Simulation summary

1. freestanding (-111)-oriented monoclinic Hf0.5Zr0.5O2 (P21/c) thin film with a thickness of 5 cation layers, alternating Hf and Zr planes, 3 HCl adsorbed per 44 Å² cell on each surface: r2SCAN+rVV10 (remark: not checked against measurements) mean cation q_Bader (cation layer 1 from the surface, two-face average) 2.64 e, mean cation q_Bader (cation layer 2 from the surface, two-face average) 2.66 e, mean cation q_Bader (cation layer 3 from the surface, two-face average) 2.67 e
2. a free-standing (010) film of 6 cation layers cut from polar orthorhombic (Pca21) HfO2, polar axis c, at -3% biaxial strain, bare: r2SCAN+rVV10 (remark: not checked against measurements) mean cation q_Bader (cation layer 1 from the surface, two-face average) 2.58 e, mean cation q_Bader (cation layer 2 from the surface, two-face average) 2.64 e, mean cation q_Bader (cation layer 3 from the surface, two-face average) 2.65 e
3. freestanding (001)-oriented monoclinic ZrO2 (P21/c) thin film with a thickness of 6 cation layers, bare slab subjected to a biaxial strain of -3%: r2SCAN+rVV10 (remark: not checked against measurements) mean cation q_Bader (cation layer 1 from the surface, two-face average) 2.60 e, mean cation q_Bader (cation layer 2 from the surface, two-face average) 2.66 e, mean cation q_Bader (cation layer 3 from the surface, two-face average) 2.66 e
4. free-standing wurtzite (P6_3mc) ZnO(10-10) slab with 6 cation layers, clean surface: r2SCAN+rVV10 (remark: not checked against measurements) mean cation q_Bader (cation layer 1 from the surface, two-face average) 1.24 e, mean cation q_Bader (cation layer 2 from the surface, two-face average) 1.26 e, mean cation q_Bader (cation layer 3 from the surface, two-face average) 1.27 e
5. freestanding (010)-oriented brookite (Pbca) TiO2 film 4 cation layers thick, Miller indices referred to a 9.2 × 5.4 × 5.1 Å cell, clean surface: r2SCAN+rVV10 (remark: not checked against measurements) mean cation q_Bader (cation layer 1 from the surface, two-face average) 2.26 e, mean cation q_Bader (cation layer 2 from the surface, two-face average) 2.33 e